crystal & symmetry & system & theory & remark & result \\
\hline
HfO2:Yb (6.25 cat%) in the monoclinic P21/c phase with compensating V_O on 1.56% of sites & - & 0 GPa, Hf30Yb2O63 quasirandom supercell, single configuration & DFT (LDA) & not checked against measurements & ε∞ (mean) 4.92 \\
polar o-HfO2 co-doped on the cation sublattice with Ba (6.25%) and Mo (6.25%) & - & cell and ions relaxed to zero stress, single Hf28Ba2Mo2O64 SQS cell, single-domain state, 1 along the long axis, 3 along P measured from the fluorite phase & DFT-PBEsol & not checked against measurements & d33,f (clamped film, along c) -6.25 pm/V \\
Si at the Σ5 (001) twist grain boundary in fcc Rh & - & substituting for Rh, 2.77 solute atoms per nm² & PBEsol + Landauer transport & the same calculation in r2SCAN missed its lab check on pure metals' clean boundaries; the solute changed the boundary's structure; may not be converged & excess specific resistance relative to the clean boundary 0.041 fΩ m²; specific resistance (resistance × area) 0.462 fΩ m²; mean electron reflectance 52.2 %; Landauer conductance per unit area 1.129 ×10¹⁵ S/m² \\
amorphous oxide with a metal composition of In:Ga:Zn = 3:1:2 & - & O atom (bonded to 4 In; 3.05 Å from the defect) at interstitial H (charge -1; as H on metal; nearest metals Zn at 1.7 Å, In at 1.9 Å, Ga at 2.4 Å, Zn at 3.2 Å and In at 3.3 Å) & LAK on r2SCAN geometries & such values missed their lab check; a learned potential made the glass; usually not the lowest form at this charge & C_Q(¹⁷O) 2.26 MHz \\
gaseous Cu(OtBu) & - & name: (tert-butoxo)copper & ωB97M-V//ωB97X-D3(BJ) & - & contribution of oxygen 2p atomic orbitals to the molecular orbital that loses an electron on vertical ionization 70 %; contribution of copper 3d atomic orbitals to the molecular orbital that loses an electron on vertical ionization 12 %; contribution of carbon 2p atomic orbitals to the molecular orbital that loses an electron on vertical ionization 11 %; RMS radius of the vertically ionized orbital 1.4 Å \\
rutile tin(IV) oxide & - & Al dopant on a Sn site (Al(Sn)), charge 0, spin 1/2, about C2v symmetry, nucleus: Sn with 6 O at 2.06 to 2.11 Å, 4.8 Å from the atom with the most spin & r2SCAN on HSE06 geometries & - & ∫(ρ↑ − ρ↓) dV over the atom's Voronoi cell -0.001 electrons \\
overlayer of H atoms on HfSi(210) (Si termination, b < c < a) & - & A = 1.07 nm² & optB88-vdW//rev-vdW-DF2 & not checked against measurements; lies above a mixture of thinner and denser layers in rev-vdW-DF2 & E_f per adsorbate at 9.4 nm⁻² (average, referenced to H2(g)) -0.14 eV \\
α-cristobalite SiO2(101) surface with a single-silanol density of 4.9 nm⁻² & - & reaction O-SiH(NMe2)2* + H → O-Si(NMe2)2* + H2 (hydrogen abstraction by a radical; following O-H* + SiH(NMe2)3 → O-SiH(NMe2)2* + HNMe2; the grafted Si is bonded to one O of the surface), surface supercell of 1.63 nm² & r2SCAN+rVV10 & - & TS distance between the two H atoms that become bonded 1.22 Å; R(Si-H) in the transition-state geometry, bond broken 1.58 Å; minimum possible magnitude of the imaginary frequency at the saddle point 583 cm^-1 \\
reaction Ru(acac)2(CO)* → Ru(acac)2* + CO* on Ru(10-15) & - & acac: acetylacetonate & harmonic transition-state theory on RPBE//rev-vdW-DF2 & - & log10 kf(200 °C) in s⁻¹ 12.5; log10 kf(300 °C) in s⁻¹ 12.6; log10 kf(400 °C) in s⁻¹ 12.6; log10(k_rev/s⁻¹) at 300 °C, per site at unit coverages 12.4 \\
ionizing collision of an electron with a free OsF6 molecule producing OsF5 + F⁺ + 2e & - & - & ωB97M-V//ωB97X-D3(BJ) & not checked against measurements & 0 K thermochemical limit for the reaction 20.69 eV \\
bare Ir(111) slab & - & Ti atom (bonded to 4 N, and to Ir of the surface) of intact adsorbed Ti(NMe2)4, adsorption density 0.98 nm⁻² & r2SCAN ΔSCF on r2SCAN+rVV10 geometries & not checked against measurements; less sure for a transition metal in a compound & core-level Ti 2p3/2 binding-energy shift (relative to Ti bonded to 4 N in gaseous Ti(NMe2)4, after adding the adsorbate-free surface's work function) 0.20 eV; initial-state part of the Ti 2p3/2 shift (relative to Ti bonded to 4 N in gaseous Ti(NMe2)4, after adding the adsorbate-free surface's work function) 2.84 eV; final-state (screening) part of the Ti 2p3/2 shift (relative to Ti bonded to 4 N in gaseous Ti(NMe2)4, after adding the adsorbate-free surface's work function) -2.64 eV \\
lanthanum disilicide & #141 & off-center substitutional Cl at the La site & LAK + defect scattering theory & not checked against measurements; another form has nearly the same energy & Tr(Δρ0)/(3c) (c → 0) 22.7 μΩ cm per at.% \\
amorphous InZnO_x (In/Zn = 1/5) & - & O atom (bonded to 1 In and 3 Zn at 1.91 to 2.25 Å), no defects, quench #1 & r2SCAN with semicore states & such values missed their lab check; a learned potential made the glass & C_Q(¹⁷O) 2.60 MHz \\
F⁻-induced Si–Si bond scission in the silicon model cluster Si(OH)3–SiH3 in water & - & 2 extra explicit H2O, [etchant] = 1 M, associative pathway & LC-ωPBE-D3(BJ)/SMD//B3LYP-D4 & this method missed its lab check & G(product complex) − G(separated reactants) at 25 °C -74.2 kJ mol⁻¹ \\
amorphous oxide with a metal composition of In:Ga:Zn = 5:1:6 & - & In atom (bonded to 6 O at 2.09 to 2.32 Å), no defects, quench #1 & r2SCAN with semicore states & such values missed their lab check, which had only other elements; a learned potential made the glass & C_Q(¹¹⁵In) 205 MHz \\
single-atom Se adsorbate on free-standing penta-PdSe2 monolayer & - & - & rev-vdW-DF2 & depends on the cell's size; not checked against measurements & formation energy in the neutral charge state (μ_Se from bulk Se) 0.67 eV; neutral defect formation energy (Se-rich) 0.67 eV; neutral defect formation energy (Pd-rich) 0.86 eV \\
amorphous-phase InGaZnO4 & - & Ga atom (neighbours O at 1.86, 1.89, 1.92, 1.93 and 2.00 Å; nearest metal In at 2.94 Å), no defects, quench #7 & DFT (r2SCAN) & not checked against measurements; a learned potential made the glass & initial-state Ga 1s binding energy relative to the average for gallium in the defect-free film -0.25 eV \\
gaseous Si(CH2tBu)(OMe)3 & - & name: trimethoxy(neopentyl)silane & PBE0-D3(BJ)//ωB97X-D3(BJ) & not checked against measurements & vertical ionisation energy (VIE) 9.35 eV; adiabatic ionization energy 8.65 eV \\
carbon & #227 & Li in an interstitial position (Li(i)), q = -1, defect density 1×10²⁰ cm⁻³, without phonon-carrier scattering & PBEsol (partly with r2SCAN force constants) + T-matrix and Boltzmann transport & the same calculation in r2SCAN missed its lab check on dopants that give free carriers; from a small supercell, whose images affect the defect strongly & lattice thermal conductivity (T = 300 K, boundary mean free path Λb = 20 nm) 63.3 W/(m K); lattice thermal conductivity (T = 300 K, boundary mean free path Λb = 100 nm) 171 W/(m K); lattice thermal conductivity (T = 300 K, boundary mean free path Λb = 1000 nm) 389 W/(m K) \\
the gas-phase dissociation MoCl4(OiPr) → MoCl4 + OiPr & - & - & PBE0-D3(BJ)//ωB97X-D3(BJ) & not checked against measurements & bond dissociation energy at 0 K 2.33 eV \\
In–N bond cleavage in In(OH)2(H2O)-NH2 (a cluster model of InN) by OH⁻ in aqueous solution & - & hydrolysis reaction, 3 additional explicit waters, etchant concentration 1 mol/L & LC-ωPBE-D3(BJ)/SMD//B3LYP-D4 & this method missed its lab check; includes the metal's uptake of water; the metal may hold too few waters & Gibbs free energy of the reactant complex relative to the separated reactants at 25 °C -14.3 kJ mol⁻¹; ΔG(separated reactants → TS) at 25 °C for In–N rupture 13.5 kJ mol⁻¹; G(product complex) − G(separated reactants) at 25 °C 9.7 kJ mol⁻¹ \\
amorphous oxide with a metal composition of In:Ga:Zn = 1:3:2 & - & Ga atom (bonded to 4 O at 1.83 to 1.91 Å), no defects, quench #1 & HSE06 on r2SCAN geometries & such values missed their lab check; a learned potential made the glass & C_Q(⁷¹Ga) -16.0 MHz \\
lithium metaniobate & #161 & LiNbO3 prototype, fully relaxed shear in the (11-20)[1-100] slip system & DFT (r2SCAN) & - & lowest Christoffel eigenvalue ρv² over all propagation directions at 15.8% shear strain 10.9 GPa \\
HfO2, tetragonal, S.G. P42/nmc, cation sites 6.25% La and 6.25% Ta & - & 0 GPa, Hf28La2Ta2O64 quasirandom supercell, single configuration & HSE06 on r2SCAN+rVV10 geometries & not checked against measurements; the tetragonal cell is distorted, and is tetragonal only on average & calculated VBM–CBM gap (counting any defect levels) 5.46 eV \\
bare C54-TiSi2(001) & - & reaction Ru(EtCp)(NC4H4) → Ru(EtCp)* + NC4H4* (Ru(EtCp)(NC4H4) = (ethylcyclopentadienyl)(pyrrolyl)ruthenium), 1.57 nm² cell & RPBE//r2SCAN+rVV10 & r2SCAN+rVV10 missed its lab check on barriers; a higher saddle may lie on the way; the adsorbed molecule has a nearly broken bond; the slab has a lower form & activation barrier from the adsorbed state 0.34 eV \\
GaMe3 adsorbed on bare monoclinic HfO2(001) & - & associative (non-dissociative) adsorption at 0.95 nm⁻² & r2SCAN+rVV10 & the surface is metastable, as it has a lower form & adsorbate net charge from Bader analysis 0.02 e; vacuum energy level shift on adsorption -0.29 eV \\
2H-tungsten(IV) selenide & - & Hf dopant on a W site (Hf(W)) & r2SCAN+rVV10 & - & net atomic charge of Hf from Bader analysis, defect charge state -1 1.81 e; net atomic charge of Hf from Bader analysis, defect charge state -2 1.78 e \\
one Al atom on free-standing monolayer h-BN with a four-atom hole (one B and its three neighbours) & - & - & RPBE on r2SCAN+rVV10 geometries & not checked against measurements & penetration barrier through the sheet from the landing site 2.05 eV \\
Te on Se's site in free-standing monolayer 1T-SnSe2 & - & - & rev-vdW-DF2 & such values missed their lab check & (2+/0) defect level above the top of the valence band -0.28 eV; (2+/0) defect level below the bottom of the conduction band 0.99 eV; ε(+2/0) − E_vac -6.45 eV \\
Cu3Au-type Rh3Hf & - & single-crystalline, (111) top surface, I ∥ [10-1], specularity parameter p = 0 at all surfaces & r2SCAN + a Boltzmann size-effect model & not checked against measurements; its bulk resistivity comes from a calculation that missed its lab check & resistivity of a 5 nm wide square wire at 295 K 27.1 micro-ohm cm; resistivity of a 10 nm wide square wire at 295 K 19.1 micro-ohm cm; resistivity of a 20 nm wide square wire at 295 K 15.0 micro-ohm cm \\
ionizing collision of an electron with a free SnH2(OH)2 molecule producing SnH(OH)2 + H⁺ + 2e & - & - & PBE0-D3(BJ)//ωB97X-D3(BJ) & not checked against measurements & 0 K thermochemical limit for the reaction 16.58 eV \\
substitutional nitrogen impurity (N_O) in amorphous In-Ga-Zn-O of composition In:Ga:Zn = 2:3:1 & - & relative to half a molecule each of N2 and O2, electron chemical potential at the CBM, O site with original nearest neighbours Ga at 1.84, 1.85 Å and In at 2.16 Å & DFT (r2SCAN) & a learned potential made the glass; not checked against measurements, and a related check on crystals missed; a single hole may be bound too weakly; one site in one model & charged-state formation energy (q = 0) 4.57 eV \\